Task: estimate the rev-vdW-DF2 result for the band of the antisymmetric C-H stretch of CH2 bonded to C and Zn (one mode per cell) at the reacting site after the step O-H* + ZnEt2 → O-ZnEt* + C2H6 on hydroxylated monoclinic HfO2(-111), with 2.3 terminal OH and 2.3 bridging OH per nm² (1.3 nm² cell) (remark: the product may have lower forms).
Answer: mean length of the stretching bonds 1.103 Å

Task: estimate the r²SCAN+rVV10 result for the band of the antisymmetric Si-H stretch of SiH2 bonded to Si (mixed with the Si-H stretch of SiH2 bonded to Ge and Si; one mode per cell) at the reacting site after the step Si2H6(g) → Si2H5* + H* (at the two atoms of one dimer (bare Si and bare Ge)) on pristine Si(001)(2×1) (cell area 2.4 nm²) (remark: the product may have lower forms).
Answer: mean length of the stretching bonds 1.484 Å and Cartesian force constant between the bond's two atoms (along the bond) 16.8 eV/Å²

Task: estimate the r²SCAN+rVV10 result for the band of the antisymmetric Si-Cl stretch of Cl bonded to Si (mixed with the skeletal bend at Si bonded to three Cl and O; 2 modes per cell) at the reacting site after the step Hf-O-H* + SiCl4 → Hf-O-SiCl3* + HCl (earlier: HfCl4 binds at O-H and loses Cl as HCl, then H2O replaces the grafted group's Cl with OH, releasing HCl (three times)) on SiO$_2$(101) (α-cristobalite, 4.9 single silanols/nm²) (cell area 1.6 nm²) (remark: the product may have lower forms).
Answer: mean length of the stretching bonds 2.032 Å, Cartesian force constant between the bond's two atoms (along the bond) 15.2 eV/Å² and share of the named motion in the band 64 %

Task: estimate the DFT (PBEsol) result for the band of the N-H stretch of hydrogen-bonded NH2 bonded to two Si (the higher in wavenumber of 2 such; one mode per cell) at the reacting site after the step N-H* + MoCl5 → N-MoCl4* + HCl on NH$_2$/NH-terminated β-Si$_3$N$_4$(0001) (6.0 NH$_2$ nm⁻², 6.0 NH nm⁻²) (cell area 1.5 nm²) (remark: the product may have lower forms).
Answer: mean length of the stretching bonds 1.052 Å

Task: estimate the DFT (PBEsol) result for the band of the Mo-Cl stretch of Cl bonded to Mo (2 modes per cell) at the reacting site after the step O-H* + MoCl5 → O-MoCl4* + HCl on hydroxylated alpha-Al$_2$O$_3$ (0001) carrying 15.3 × 10¹⁴ bridging OH/cm² (cell area 1.4 nm²) (remark: the product may have lower forms).
Answer: mean length of the stretching bonds 2.322 Å

Task: estimate the r²SCAN+rVV10 result for the band of the symmetric Mo-O stretch of O bonded to Mo (one mode per cell) at the reacting site after the step O-H* + MoO2Cl2 → O-MoO2Cl* + HCl on (2×1)-reconstructed Ge(100) surface with each dimer capped by one OH and one H and all OH on the same side of the row (cell area 1.3 nm²) (remark: the product may have lower forms).
Answer: mean length of the stretching bonds 1.690 Å and Cartesian force constant between the bond's two atoms (along the bond) 47.3 eV/Å²

Task: estimate the DFT (PBEsol) result for the band of the antisymmetric C-H stretch of CH2 bonded to C and S (mixed with the antisymmetric C-H stretch of CH3 bonded to C; one mode per cell) at the reacting site after the step EtSH → SEt* + H* (EtSH dissociates at a bond to H) on clean (111) surface of copper (cell area 0.9 nm²) (remark: the product may have lower forms).
Answer: mean length of the stretching bonds 1.104 Å

Q: What does DFT (PBEsol) give for the band of the antisymmetric C-H stretch of CH3 bonded to Si (6 modes per cell) at the reacting site after the step Si-H* + SiMe3(NMe2) → Si-SiMe3* + HNMe2 on 4H-SiC(0001) with each surface Si atom singly terminated by hydrogen (cell area 1.0 nm²) (remark: the product may have lower forms)?
A: The mean length of the stretching bonds is 1.102 Å.

Q: What does rev-vdW-DF2 give for the band of the antisymmetric N-H stretch of NH2 bonded to two Ru (one mode per cell) at the reacting site after the step NH3 → NH2* + H* (NH3 dissociates at a bond to H) on clean (0001) surface of ruthenium (cell area 1.0 nm²) (remark: the product may have lower forms)?
A: The mean length of the stretching bonds is 1.027 Å.

Q: What does r²SCAN+rVV10 give for the band of the Al-N stretch of NH3 bonded to Al (mixed with the motion of the slab's own bonds; wag of NH2 bonded to Al; 4 modes per cell) on AlN(0001) surface with 75% of the surface Al sites terminated by NH$_2$ and 25% by NH$_3$ (cell area 1.0 nm²) (remark: the slab has an unscreened polarization field)?
A: The mean length of the stretching bonds is 1.931 Å, the Cartesian force constant between the bond's two atoms (along the bond) is 8.5 eV/Å² and the share of the named motion in the band is 37 %.